Computed values

Crystal	Case	Theory	Remark	Result
gaseous tris(dimethylamino)silane (SiH(NMe2)3)	Si atom (bonded to H and 3 N), isolated gas-phase molecule	r2SCAN+rVV10	-	r(Si-H) 1.49 Å; minimum Si–N bond length 1.71 Å; largest bonded Si–N distance 1.72 Å
bare Ir(111) surface	Si atom (in SiH; bonded to H, and to 3 Ir of the surface) of reacted SiH2 (split into SiH (on Ir) and H (on Ir)), surface coverage 0.98 nm⁻²	r2SCAN+rVV10	other products may be lower	r(Si-H) 1.48 Å; min. Si-Ir bond length (to surface) 2.30 Å; longest Si–Ir bond length to the surface 2.36 Å; Δz above the uppermost heavy atom of the adsorbate-free surface 1.7 Å
baddeleyite-type hafnia	substitutional Si impurity at the Hf site adjacent to interstitial H, C1-symmetric defect with net charge -1	RPBE at r2SCAN's lattice	-	silicon–hydrogen bond distance in the defect center 1.402 Å
gaseous dibromosilane (SiH2Br2)	Si atom (bonded to 2 H and 2 Br), isolated gas-phase molecule	r2SCAN+rVV10	-	r(Si-H) 1.47 Å; r(Si-Br) 2.20 Å